tetragonal NpS2(001) (P4/nmm, tetragonal), t_film = 14.9 Å by PBEsol+SOC -> specific surface energy 0.6 J/m²
monoclinic Au3Ag2Sn2(001) (C2/m, monoclinic), t_film = 12.7 Å by HSE06 (remark: doubtful: it includes the strain energy of another functional's geometry) -> specific surface energy 0.7 J/m²
rhombohedral Ga5N2As2Sb(11-20) (R3m, rhombohedral), t_film = 3.7 Å by PBEsol -> specific surface energy 0.1 J/m²
RhIn4 (P4/mmm), (001) surface, 12.0 Å film by r2SCAN -> specific surface energy 0.6 J/m²
hexagonal Y3NiSn5(10-10) (P-62m, hexagonal), t_film = 19.9 Å by HSE06 (remark: doubtful: it includes the strain energy of another functional's geometry) -> specific surface energy 0.5 J/m²
tetragonal cobalt distannide(100) (I4/mcm, tetragonal), t_film = 12.6 Å by GAM (remark: doubtful: it includes the strain energy of another functional's geometry) -> specific surface energy 1.2 J/m²
monoclinic Ba3Pd2Cu2(010) (C2/m, monoclinic), t_film = 8.7 Å by PET-OMat-S (machine-learned potential) -> specific surface energy 0.5 J/m²
tetragonal HfFeGe(100) (I4/mmm, tetragonal), t_film = 5.6 Å by mBEEF (remark: doubtful: it includes the strain energy of another functional's geometry) -> specific surface energy 2.3 J/m²
tetragonal Ga5PAs2Sb2(100) (I-4m2, tetragonal), t_film = 6.2 Å by PBEsol -> specific surface energy 0.7 J/m²
hexagonal CsRbY2Se4(11-20) (P-6m2, hexagonal), t_film = 4.2 Å by mBEEF (remark: doubtful: it includes the strain energy of another functional's geometry) -> specific surface energy 0.3 J/m²
tetragonal ScTaGa(001) (P4/nmm, tetragonal), t_film = 14.9 Å by rev-vdW-DF2 (remark: doubtful: it includes the strain energy of another functional's geometry) -> specific surface energy 1.1 J/m²
orthorhombic YSc2InN4(110) (Imma, orthorhombic), t_film = 11.5 Å by SevenNet-l3i5 (machine-learned potential) -> specific surface energy 0.9 J/m²
monoclinic Cd3ZnS3Se(010) (Cm, monoclinic), t_film = 6.1 Å by optB88-vdW (remark: doubtful: it includes the strain energy of another functional's geometry) -> specific surface energy 0.5 J/m²
rhombohedral PdAu2(10-11) (R-3m, rhombohedral), t_film = 8.6 Å by r²SCAN+SOC (remark: doubtful: it includes the strain energy of another functional's geometry) -> specific surface energy 1.4 J/m²
monoclinic W5Mo7(100) (C2/m, monoclinic), t_film = 13.3 Å by MACE-MPA-0 (machine-learned potential) -> specific surface energy 3.0 J/m²
Fe5Co (P-3m1), (11-20) surface, 7.9 Å film by vdW-DF2 (remark: doubtful: it includes the strain energy of another functional's geometry) -> specific surface energy 1.9 J/m²
WZnAl2 (I-4m2), (100) surface, 7.4 Å film by SCAN+rVV10 (remark: doubtful: it includes the strain energy of another functional's geometry) -> specific surface energy 2.6 J/m²
orthorhombic BaZnIn4(110) (Cmcm, orthorhombic), t_film = 4.5 Å by PBEsol -> specific surface energy 0.7 J/m²
ScRh4 (I4/m), (110) surface, 4.3 Å film by HSE06 (remark: doubtful: it includes the strain energy of another functional's geometry) -> specific surface energy 2.2 J/m²
tetragonal Rb2HgGeSe4(001) (I-42m, tetragonal), t_film = 10.4 Å by r2SCAN -> specific surface energy 0.6 J/m²
SrMn2F6 (C2/m), (010) surface, 4.1 Å film by r2SCAN (remark: not the ground state) -> specific surface energy 0.4 J/m²
tetragonal MgPtIn(100) (I4mm, tetragonal), t_film = 15.6 Å by BEEF-vdW (remark: doubtful: it includes the strain energy of another functional's geometry) -> specific surface energy 1.1 J/m²
orthorhombic Ag5Cu(010) (Amm2, orthorhombic), t_film = 5.6 Å by PET-OMAD-S (machine-learned potential) -> specific surface energy 1.2 J/m²
trigonal KNaPH(11-20) (P3m1, trigonal), t_film = 12.4 Å by r²SCAN+D3(BJ)-ATM -> specific surface energy 0.5 J/m²
tetragonal Mg2TaPt3(101) (P4/mmm, tetragonal), t_film = 11.1 Å by r2SCAN -> specific surface energy 1.9 J/m²
cubic cesium hexachloroselenate(IV) (Fm-3m, cubic), (110) slab, t_film = 3.6 Å by optB88-vdW (remark: doubtful: it includes the strain energy of another functional's geometry) -> specific surface energy 0.3 J/m²
tetragonal Ta2NbSi2(100) (P4/mbm, tetragonal), t_film = 10.0 Å by MS-B86bl (remark: doubtful: it includes the strain energy of another functional's geometry) -> specific surface energy 2.5 J/m²
monoclinic Pd2AsTe(010) (P2_1/c, monoclinic), t_film = 9.7 Å by AM05 (remark: doubtful: it includes the strain energy of another functional's geometry) -> specific surface energy 0.8 J/m²
tetragonal MgTaIr2(110) (P4/mmm, tetragonal), t_film = 4.2 Å by PET-OMAD-S (machine-learned potential) -> specific surface energy 2.2 J/m²
monoclinic SrCa5S6(010) (C2/m, monoclinic), t_film = 12.1 Å by HSE06 -> specific surface energy 1.0 J/m²
Sr3Au2In7 (C2/m), (100) surface, 15.0 Å film by HSE06 (remark: doubtful: it includes the strain energy of another functional's geometry) -> specific surface energy 0.6 J/m²
MoRuGe (P-6m2), (11-20) surface, 4.2 Å film by r²SCAN+D3(BJ)+SOC (remark: doubtful: it includes the strain energy of another functional's geometry) -> specific surface energy 2.6 J/m²